Computed values

## hafnium oxide (Pca2_1, orthorhombic), tungsten replacing hafnium (WHf), charge -1, spin 3/2, about C1 symmetry, nucleus: Hf with 7 O at 2.05 to 2.27 Å, 3.4 Å from the atom with the most spin
HSE06 results
remark: hardly checked against measurements for such a metal; the electron may be partly the host's own; the isotropic part lacks core polarization
isotropic hyperfine coupling constant of ¹⁷⁷Hf: 7.00 MHz
¹⁷⁷Hf dipolar HFC A_dip (A∥ = A_iso + 2A_dip): 0.20 MHz

## HfZrO4 (Pc), La on Hf's site next to Y on Zr's site, polar orthorhombic phase, Hf and Zr in alternate (001) planes, charge -1, spin 1/2, about C1 symmetry, nucleus: Hf with 7 O at 2.02 to 2.22 Å, 2.2 Å from the atom with the most spin
HSE06 results
remark: this charge is never the stable one; the defect's images may have set the spin's place; the isotropic part lacks core polarization
isotropic hyperfine coupling constant of ¹⁷⁷Hf: -23.3 MHz
¹⁷⁷Hf dipolar HFC A_dip (A∥ = A_iso + 2A_dip): -0.77 MHz